Computed values

## YRh2Sn [I4/mmm, no. 139], Al-on-Sn substitution (Al_{Sn}), 1 in 8
LDA (VWN) results
density of states within about 0.4 eV of the Fermi energy: 0.461 states/eV per atom

## Pd2CuAs [Fm-3m, no. 225], neutral Pd-on-As antisite (Pd_{As}), 32-atom cell
rev-vdW-DF2 results
density of states within about 0.4 eV of the Fermi energy: 0.504 states/eV per atom

## MgCu2GeSe4 [I-42m, no. 121]
PBEsol results
enthalpy of formation: -0.5 eV per atom

## CrTiHfN3 [P3m1, no. 156], neutral Cr-site vacancy (V_{Cr}), 24-atom cell
LAK results
remark: not the ground state
density of states within about 0.4 eV of the Fermi energy: 0.291 states/eV per atom
spin polarization ratio near the Fermi energy: -9.42 %
total spin magnetic moment of the cell: 6.225 μ_B
max. atomic spin moment m_s: 2.550 μ_B

## Zn2SnSiAs4 [I-42m, no. 121], (100) facet, 11.4 Å film
r²SCAN results
electron affinity: 4.7 eV

## Pd2TeSe6 [P-31m], (11-20) surface, 13.4 Å film
r²SCAN results
specific surface energy: 0.2 J/m²

## wolframite-type NiWO4, Gd-on-W substitution (Gd_{W}), 1 in 4
r²SCAN results
remark: not the ground state
max. atomic spin moment m_s: 6.716 μ_B

## LaIr2GaGe [P4/nmm, no. 129], (100) facet, 10.5 Å film
HSE06 results
remark: doubtful: it includes the strain energy of another functional's geometry
specific surface energy: 1.4 J/m²

## TiTaW [P3m1]
HSE06 results
density of states within about 0.4 eV of the Fermi energy: 0.762 states/eV per atom

## Na2CaGeBr6 [R3], Te substituting for Br (site 1 of 2), 1 in 18
rev-vdW-DF2 results
total spin magnetic moment of the cell: 1 μ_B
max. atomic spin moment m_s: 0.422 μ_B

## Ti2Au [I4/mmm, no. 139], (001) facet, 16.7 Å film
HSE06 results
density of states within about 0.2 eV of the Fermi energy: 0.924 states/eV per atom

## Ta4MoCr [P4/mmm, no. 123], (110) facet, 11.2 Å film
HSE06 results
remark: doubtful: it includes the strain energy of another functional's geometry
specific surface energy: 2.7 J/m²

## Sr3PdP4 [Immm, no. 71]
BEEF-vdW results
density of states within about 0.4 eV of the Fermi energy: 0.289 states/eV per atom

## TaMo [P4mm]
SG4 results
density of states within about 0.2 eV of the Fermi energy: 0.693 states/eV per atom

## BaMgGa3 [I-4m2, no. 119], neutral Ba-on-Mg antisite (Ba_{Mg}), 25-atom cell, from the pure elements
PET-OMAD-S (machine-learned potential) results
defect formation energy: 1.2 eV

## MgZn2Se2Te [P3m1, no. 156], neutral Zn-site vacancy (V_{Zn}) (site 2 of 4), 48-atom cell, from the pure elements
PET-OMat-S (machine-learned potential) results
defect formation energy: 2.4 eV

## Zr2CdAu [P21/m, no. 11]
PET-OMat-S (machine-learned potential) results
Debye characteristic temperature from elastic data: 239.7 K

## AuCoO2 [R-3m], (11-20) surface, 4.3 Å film
PBEsol results
remark: doubtful
specific surface energy: 1.5 J/m²

## BeZn3Se2S2 [Cmm2]
r²SCAN results
aggregate shear-wave velocity V_S: 2.904 km/s
Debye characteristic temperature from elastic data: 356.9 K

## Ca2AuBi [Fm-3m]
HSE06 results
remark: doubtful: the gap is so narrow that the bands may be crossed or inverted
calculated lowest direct band-gap energy E_dir: 0.061 eV

## ScTi2Fe3 [P4/mmm]
LDA results
calculated energy band gap: 0.0 eV

## MgSc4Al5 [P4/mmm]
r²SCAN results
calculated energy band gap: 0.0 eV

## Mg4Ag2Au4InHg [P2/m, no. 10]
GAM results
calculated energy band gap: 0.0 eV

## K2PdS2 [Cmc21], (010) surface, 17.2 Å film
LDA results
VBM depth below vacuum: 3.4 eV

## Ti3Hf2C2N3 [R-3m]
HSE12s results
density of states within about 0.4 eV of the Fermi energy: 0.252 states/eV per atom

## BaTa4O6 [P4/mmm, no. 123], Sr-on-Ba substitution (Sr_{Ba}), 1 in 4
r2SCAN+rVV10+SOC results
density of states within about 0.4 eV of the Fermi energy: 0.181 states/eV per atom

## HfGeSi2O8 [Cmm2, no. 35]
r²SCAN results
conduction-band effective mass: 0.48 m_0

## La5GeSi2 [Fmmm, no. 69], neutral Si-on-Ge antisite (Si_{Ge}), 32-atom cell
PBEsol results
density of states within about 0.4 eV of the Fermi energy: 0.936 states/eV per atom

## Pt5Sn [C2/m, no. 12], (100) facet, 4.2 Å film
r²SCAN results
average nearest-neighbor distance ⟨d_NN⟩: 2.676 angstrom
vertical distance between the film's topmost and bottommost nuclei: 2.616 angstrom
shortest nearest-neighbor distance: 2.616 angstrom

## Hf4TiC5 [I4/m], (100) surface, 3.6 Å film
r²SCAN results
remark: doubtful
density of states within about 0.2 eV of the Fermi energy: 0.227 states/eV per atom

## PbGe2Br6, neutral Br vacancy (next to 2 Ge and 1 Pb) in a sheet, 27-atom cell
PBEsol results
VBM depth below vacuum: 4.8 eV

## TaNbV2O6 [R3, no. 146]
PBEsol+DMFT results
largest screened d-shell local moment in the paramagnetic phase: 2.294 μ_B
maximum short-time (τ = 0) d-shell moment: 2.553 μ_B